Calculated properties

r2SCAN molecular dynamics run on clean Ge(100)-p(2×2) buckled-dimer surface after addition of 3.1 HCl per nm², recoil ejection of Cl from the surface, outermost Cl atom with 1 Cl-Ge bond to the surface, 4.051 eV recoil along the outward surface normal, 1.28 nm² cell, 0 K, single trajectory finished: kinetic energy of the Cl along the normal (at 13.11 fs) = 3.09 eV, kinetic energy of the Cl along the normal (at 26.3 fs) = 2.06 eV, kinetic energy of the Cl along the normal (at 41.7 fs) = 1.31 eV, kinetic energy of the Cl along the normal (at 61.5 fs) = 0.83 eV, kinetic energy of the Cl along the normal (at 87.9 fs) = 0.55 eV